Calculated properties

* CH3CH(CH3)OH* → CH3C(CH3)OH* + H* on Ru(0001): harmonic transition-state theory on optB88-vdW//rev-vdW-DF2 (remark: the same calculation in rev-vdW-DF2 missed its lab check on barriers) 200 °C forward rate constant, log10(k/s⁻¹) 4.3, 300 °C forward rate constant, log10(k/s⁻¹) 5.7, 400 °C forward rate constant, log10(k/s⁻¹) 6.8, common logarithm of the rate constant of the back reaction in s⁻¹ per site, at 300 °C and unit coverages 5.4, reactive sticking coefficient at 300 °C (log10) -2.7
* reaction CCCHCHCC* + O* → CCCHCCC* + OH* on the Mo(321) surface: harmonic transition-state theory on optB88-vdW//rev-vdW-DF2 (remark: the same calculation in rev-vdW-DF2 missed its lab check on barriers; a much lower path may exist) log10 of the forward rate coefficient in s⁻¹ per surface site at 200 °C, for unit coverages of the reactants -9.0, log10 of the forward rate coefficient in s⁻¹ per surface site at 300 °C, for unit coverages of the reactants -5.2, log10 of the forward rate coefficient in s⁻¹ per surface site at 400 °C, for unit coverages of the reactants -2.5, common logarithm of the rate constant of the back reaction in s⁻¹ per site, at 300 °C and unit coverages 2.0